We ran PBEsol ΔSCF on r²SCAN geometries on Pd at the Ga position in CuAu-I ordered InGaAs$_{2}$ in P$\bar{4}$m2, no. 115 (In and Ga in alternate (001) planes (the real alloy is mostly random), charge -1, atom: As with 1 Ga at 2.42 Å, 1 Pd at 2.47 Å and 2 In at 2.62 Å, 2.5 Å from the defect) (remark: such values missed their lab check; one k-point can split like atoms by about 0.3 eV) and found that its As 3d core-electron binding energy shift (ΔCEBE) relative to the pristine lattice is -0.46 eV. We ran r²SCAN ΔSCF on Cu on Ga's site next to interstitial H in zinc-blende GaAs in F-43m (charge -1, atom: As with 1 H at 1.54 Å and 3 Ga at 2.45 Å, 1.5 Å from the defect) (remark: such values missed their lab check; one k-point can split like atoms by about 0.3 eV) and found that its As 3d core-electron binding energy shift (ΔCEBE) relative to the pristine lattice is 0.10 eV, its initial-state As 3d binding-energy shift with respect to the pristine crystal is 0.02 eV and its screening contribution to the As 3d binding-energy shift with respect to the pristine crystal is 0.08 eV. When an As atom (bonded to 1 Ga at 2.45 Å, 1 Al at 2.58 Å and 1 In at 2.67 Å; 1.7 Å from the defect's centre; 0.8 Å into the In0.5Ga0.5As from the interface) at an As dangling bond (backed by one Al, one Ga and one In) with added F (charge -2; 0.1 Å into the In0.5Ga0.5As from the interface) in a stack of Al$_{2}$O$_{3}$ on the As-terminated In$_{0.5}$Ga$_{0.5}$As(001) surface is calculated with PBEsol ΔSCF on HSE06 geometries (remark: atoms' shifts narrowly missed their lab check; one small model of the interface; the alloy is an ordered stand-in; the passivant doesn't stay bonded at the defect; the defect has rebonded away from its first site), the As 3d binding energy shift referenced to the average in the interior of defect-free In$_{0.5}$Ga$_{0.5}$As is -0.78 eV, the ΔE$_{init}$(As 3d) relative to the mean binding energy inside defect-free In$_{0.5}$Ga$_{0.5}$As is -0.81 eV and the final-state contribution to the As 3d binding-energy shift relative to the mean line inside defect-free In$_{0.5}$Ga$_{0.5}$As is 0.03 eV.